Computed values

crystal & case & method & remark & minimum Au–Si interatomic distance in charge state -1 [Å] \\
\hline
zircon (ZrSiO$_{4}$) & Au interstitial (Au$_{\mathrm{i}}$) & r2SCAN & the guest may have taken a host atom's site & 2.29 \\